DFT results

- gallium aluminum arsenide Ga2AlAs3 (I-4m2, tetragonal): evGW0@r2SCAN calculated bandgap 2.0 eV
- Sn2HfSiO8 (Cmmm, orthorhombic): DFT-LDA ΔEf -2.7 eV atom⁻¹
- rubidium gold chloride Rb2AuCl (R-3m, rhombohedral): BLYP hole eff. mass (directional harmonic avg.) 3.148 m_0
- Hf2GaC (R-3m), +1.5% uniaxial strain along [11-20]: DFT (PBEsol) near-Fermi-level density of states (DOS, window half-width ≈ 0.2 eV) 0.284 states/eV per atom, mean Fermi speed 6.262 10⁵ m/s, energy relative to the unstrained structure 2.745 meV per atom, stress along the uniaxial loading direction (positive for tension) 3.731 GPa
- Ti4C2SbAs (P-6m2, hexagonal): DFT (PBEsol) ΔEf -0.9 eV atom⁻¹
- zinc-blende MgSe (F-43m), +3% biaxial strain in the (001) plane, other dimensions held: vdW-DF energy relative to the unstrained structure 13.82 meV per atom, average in-plane stress (σxx + σyy)/2 (tensile > 0) 2.421 GPa
- In2Au4AsBi (I4/mmm, tetragonal): r2SCAN meta-GGA bulk modulus K 81 GPa
- zinc molybdenum nitride ZnMoN2 (P6_3/mmc, hexagonal), biaxial ε∥ = +0.75%, (10-10) plane: PET-MAD-S 1.6+D3(BJ) (machine-learned potential) volume per atom 10 Å3/atom